{"compound": "FeIr2", "space_group": "Cmcm", "method": "r2SCAN", "net magnetic moment [μB per atom]": 0.00}
{"compound": "Sc3Al3C", "space_group": "Fd-3m", "method": "r2SCAN", "reflectance (450 nm) [%]": 55, "reflectance (550 nm) [%]": 53, "reflectance (633 nm) [%]": 50, "reflectance (650 nm) [%]": 50}